DFT results

[HSE06] Si3N4 on polar GaN surfaces, Ga atom (bonded to 3 N at 1.86 to 1.87 Å; 2.4 Å from the defect's centre; 5.7 Å into the GaN from the interface at the Ga face (0001) of GaN) at an N vacancy (charge +3; 6.0 Å into the GaN from the interface at the N face (000-1) of GaN) in a stack (remark: one small model of the interface): ground-state IAO charge of Ga = 0.88 e
[HSE06] a-HfO2 on a-InGa3Zn2O8, Ga atom (bonded to 5 O at 1.84 to 2.08 Å; 2.5 Å from the defect's centre; 5.7 Å into the amorphous InGa3Zn2O8 from the other interface) at an O vacancy with added 2 H (charge +4; 6.2 Å into the amorphous InGa3Zn2O8 from the interface) in a stack (remark: one small model of the interface; includes a wider rearrangement of the stack; atoms move off their sites; the passivant doesn't stay bonded at the defect): ground-state IAO charge of Ga = 1.08 e
[HSE06] pseudomorphic Al0.25Ga0.75N on GaN(0001), Ga atom (bonded to 3 N at 1.86 to 1.87 Å; 2.4 Å from the defect's centre; 6.0 Å into the GaN from the interface at the Ga face (0001) of GaN) at an N vacancy (charge +3; 6.2 Å into the GaN from the interface at the N face (000-1) of GaN) in a stack (remark: one small model of the interface; the alloy is an ordered stand-in): ground-state IAO charge of Ga = 0.88 e
[HSE06] SiO2 on the polar faces of GaN, Ga atom (bonded to 3 N at 1.87 to 1.89 Å; 3.2 Å from the defect's centre; 1.1 Å into the GaN from the interface at the Ga face (0001) of GaN) at an O vacancy with added H (charge +1; 0.9 Å into the amorphous SiO2 from the interface at the Ga face (0001) of GaN) in a stack (remark: one small model of the interface): ground-state IAO charge of Ga = 0.95 e
[HSE06] Al2O3 film on a cation-terminated (001) In0.5Ga0.5As substrate, Ga atom (bonded to 1 O at 1.83 Å and 2 As at 2.45 to 2.47 Å; 3.2 Å from the defect's centre; 0.6 Å into the In0.5Ga0.5As from the interface) at an O vacancy (charge +2; 0.8 Å into the amorphous Al2O3 from the interface) in a stack (remark: one small model of the interface; the alloy is an ordered stand-in; atoms move off their sites): ground-state IAO charge of Ga = 0.61 e